Computed values

ωB97M-V//ωB97X-D3(BJ) run on reaction GeF2(OH)2(g) + e⁻ → GeF2(OH)⁺(g) + OH(g) + 2e⁻ (remark: not checked against measurements) finished: thermochemical threshold at 0 K = 13.61 eV
PBE0-D3(BJ)//ωB97X-D3(BJ) run on gas-phase formation of the bare Si⁺ ion via e⁻ + Si(NiPr2) → Si⁺ + NiPr2 + 2e⁻ (remark: not checked against measurements) finished: thermochemical threshold at 0 K = 12.01 eV
B2GP-PLYP-D3(BJ)//ωB97X-D3(BJ) run on formation of the CF2⁺/O⁻ ion pair in electron collisions with free COF2 molecules (remark: not checked against measurements) finished: thermochemical threshold at 0 K = 16.64 eV
PBE0-D3(BJ)//ωB97X-D3(BJ) run on gas-phase dissociative electron attachment e⁻ + GaMe2(SiMe3) → GaMe(SiMe3)⁻ + CH3 (remark: not checked against measurements) finished: thermochemical threshold at 0 K = 2.02 eV
CCSD(T)//ωB97X-D3(BJ) run on dissociative attachment process e + CHF2I → I + CHF2⁻ in the gas phase (remark: not checked against measurements) finished: thermochemical threshold at 0 K = 1.49 eV
ωB97M-V//ωB97X-D3(BJ) run on gas-phase dissociative ionization e⁻ + Ti(OMe)3(SMe) → Ti(OMe)3 + SMe⁺ + 2 e⁻ (remark: not checked against measurements) finished: thermochemical threshold at 0 K = 11.91 eV
B2GP-PLYP-D3(BJ)//ωB97X-D3(BJ) run on gas-phase dissociative electron attachment e⁻ + Co(MeCp)H → Co(MeCp)⁻ + H (remark: not checked against measurements) finished: thermochemical threshold at 0 K = 1.90 eV
PBE0-D3(BJ)//ωB97X-D3(BJ) run on the gas-phase ion-pair formation e⁻ + SiBr(NMe2)3 → SiBr(NMe2)2⁺ + NMe2⁻ + e⁻ (remark: not checked against measurements) finished: thermochemical threshold at 0 K = 9.40 eV
B2GP-PLYP-D3(BJ)//ωB97X-D3(BJ) run on e + BH2(AsH3) → BH(AsH3)⁻ + H (gas-phase dissociative attachment, rearranged anion) (remark: not checked against measurements; the neutral has a lower form) finished: thermochemical threshold at 0 K = 0.50 eV
CCSD(T)//ωB97X-D3(BJ) run on formation of the MoF5⁺/H⁻ ion pair in electron collisions with free MoHF5 molecules (remark: not checked against measurements; some of this molecule's thresholds have a large triples correction) finished: thermochemical threshold at 0 K = 10.55 eV
r2SCAN-D4//ωB97X-D3(BJ) run on the gas-phase dissociative ionization e⁻ + Al(GeH3)Cl2 → AlCl2⁺ + GeH3 + 2 e⁻ (remark: not checked against measurements) finished: thermochemical threshold at 0 K = 10.73 eV
r2SCAN-D4//ωB97X-D3(BJ) run on the gas-phase dissociative electron attachment e⁻ + C2F5Cl → CF3CFCl⁻ + F, parent molecule: chloropentafluoroethane (remark: not checked against measurements) finished: thermochemical threshold at 0 K = 2.97 eV
r2SCAN-D4//ωB97X-D3(BJ) run on the gas-phase dissociative ionization e⁻ + CHCl=CHCl → CHClCH⁺ (rearranged) + Cl + 2 e⁻, parent molecule: (Z)-1,2-dichloroethylene finished: thermochemical threshold at 0 K = 11.92 eV
B2GP-PLYP-D3(BJ)//ωB97X-D3(BJ) run on gas-phase dissociative electron attachment e⁻ + Ti(OMe)4(OH2) → Ti(OMe)3(OH2)⁻ (as loosely held pieces) + OCH3 (remark: not checked against measurements; a ground state's spin is unsure) finished: thermochemical threshold at 0 K = 4.06 eV
PBE0-D3(BJ)//ωB97X-D3(BJ) run on gas-phase dissociative electron attachment e⁻ + FeCp(NH2) → FeCp + NH2⁻ (remark: not checked against measurements; a ground state's spin is unsure) finished: thermochemical threshold at 0 K = 2.99 eV
CCSD(T)//ωB97X-D3(BJ) run on gas-phase dissociative ionization e⁻ + SiI(OMe) → Si(OMe) + I⁺ + 2 e⁻ (remark: not checked against measurements) finished: thermochemical threshold at 0 K = 13.34 eV
ωB97M-V//ωB97X-D3(BJ) run on formation of the ReO2⁺/H⁻ ion pair in electron collisions with free ReO2H molecules (remark: not checked against measurements; a ground state's spin is unsure) finished: thermochemical threshold at 0 K = 11.91 eV
B2GP-PLYP-D3(BJ)//ωB97X-D3(BJ) run on gas-phase ion-pair formation e⁻ + PCl2(OtBu) → PCl(OtBu)⁺ + Cl⁻ + e⁻ (remark: not checked against measurements) finished: thermochemical threshold at 0 K = 6.92 eV
r2SCAN-D4//ωB97X-D3(BJ) run on gas-phase DEA pathway of NbF5(PH3) with NbF5⁻ as the ionic fragment and PH3 as the neutral fragment (remark: not checked against measurements) finished: thermochemical threshold at 0 K = -1.07 eV
r2SCAN-D4//ωB97X-D3(BJ) run on the gas-phase dissociative electron attachment e⁻ + MgMe(OH) → Mg(OH) + CH3⁻ (remark: not checked against measurements) finished: thermochemical threshold at 0 K = 2.58 eV
ωB97M-V//ωB97X-D3(BJ) run on gas-phase dissociative ionization e⁻ + Ir(EtCp)(CO)2 → Ir(CO)2⁺ + EtCp + 2 e⁻ (remark: not checked against measurements; a ground state's spin is unsure) finished: thermochemical threshold at 0 K = 12.53 eV
B2GP-PLYP-D3(BJ)//ωB97X-D3(BJ) run on gas-phase DEA process e⁻ + Sc(SH) → Sc + SH⁻ (remark: not checked against measurements; a ground state's spin is unsure) finished: thermochemical threshold at 0 K = 0.99 eV
B2GP-PLYP-D3(BJ)//ωB97X-D3(BJ) run on gas-phase electron-impact dissociative ionization TiCl4(NH3) + e⁻ → NH3⁺ + TiCl4 + 2e⁻ (remark: not checked against measurements) finished: thermochemical threshold at 0 K = 10.70 eV
PBE0-D3(BJ)//ωB97X-D3(BJ) run on gas-phase dissociative ionization e⁻ + GaMe2(OEt) → GaMe2⁺ + OEt + 2 e⁻ (remark: not checked against measurements; a structure keeps a stray imaginary mode) finished: thermochemical threshold at 0 K = 9.75 eV
ωB97M-V//ωB97X-D3(BJ) run on the gas-phase dissociative electron attachment e⁻ + VCl3(NMe2) → VCl2(NMe2) + Cl⁻ (remark: not checked against measurements) finished: thermochemical threshold at 0 K = -0.30 eV
B2GP-PLYP-D3(BJ)//ωB97X-D3(BJ) run on electron-impact ion-pair formation of Ba⁺ and Cl⁻ from gas-phase BaCl (remark: not checked against measurements) finished: thermochemical threshold at 0 K = 6.30 eV
PBE0-D3(BJ)//ωB97X-D3(BJ) run on gas-phase dissociative electron attachment e⁻ + ZnCl(OEt) → ZnCl + OEt⁻ (remark: not checked against measurements) finished: thermochemical threshold at 0 K = 1.82 eV
PBE0-D3(BJ)//ωB97X-D3(BJ) run on gas-phase electron-impact dissociative ionization Co(CO)(NO)(N2) + e⁻ → NO⁺ + Co(CO)(N2) + 2e⁻ (remark: not checked against measurements; the double hybrid and the other functionals disagree) finished: thermochemical threshold at 0 K = 11.26 eV
ωB97M-V//ωB97X-D3(BJ) run on the gas-phase dissociative electron attachment e⁻ + BH(OtBu) → BH + OtBu⁻ (remark: not checked against measurements) finished: thermochemical threshold at 0 K = 3.31 eV
B2GP-PLYP-D3(BJ)//ωB97X-D3(BJ) run on the gas-phase ion-pair formation e⁻ + SnH(NMe2)2 → Sn(NMe2)2⁺ + H⁻ + e⁻ (remark: not checked against measurements) finished: thermochemical threshold at 0 K = 7.58 eV
r2SCAN-D4//ωB97X-D3(BJ) run on the gas-phase dissociative ionization e⁻ + SiH4 → SiH3⁺ + H + 2 e⁻ (remark: not checked against measurements) finished: thermochemical threshold at 0 K = 12.05 eV
r2SCAN-D4//ωB97X-D3(BJ) run on electron-impact ion-pair formation from gas-phase Cr(OH)2 yielding Cr(OH)⁺ and OH⁻ (remark: not checked against measurements) finished: thermochemical threshold at 0 K = 10.27 eV